Simulation summary

compound & symmetry & case & theory & remark & result \\
\hline
Sc3RuAl2 & P4/mmm & neutral antisite Sc on the Ru sublattice, relative to the pure elements, supercell of 24 atoms & TM & doubtful: it includes the strain energy of another functional's geometry & defect formation enthalpy ΔH_f 2.2 eV \\
D019 MoIr3 & - & - & rVV10 & - & near-Fermi-level density of states (DOS, window half-width ≈ 0.4 eV) 0.642 states/eV per atom \\
Ta4CN & C2/m & - & HLE17 & - & near-Fermi-level density of states (DOS, window half-width ≈ 0.4 eV) 0.409 states/eV per atom \\
Al2NP & Pmc21 & - & r²SCAN & - & atomic volume 15 Å³ per atom \\
Ca2ZnSn & P4/mmm & - & HSE12s & - & near-Fermi-level density of states (DOS, window half-width ≈ 0.4 eV) 0.339 states/eV per atom \\
Nb6WC2N5 & P1 & neutral antisite N on the C sublattice (next to 6 Nb), periodic cell with 28 atoms & r²SCAN & - & near-Fermi-level density of states (DOS, window half-width ≈ 0.4 eV) 0.233 states/eV per atom \\
BaAg2InSe4 & I-42m & (100) surface, 10.8 Å film & r²SCAN & - & near-Fermi-level density of states (DOS, window half-width ≈ 0.2 eV) 0.487 states/eV per atom \\
Sn2AsTe & P-3m1 & P substituting for Te (site 2 of 2), 1 in 9 & DFT-LDA & doubtful: it includes the strain energy of another functional's geometry & energy of substitution 0.6 eV \\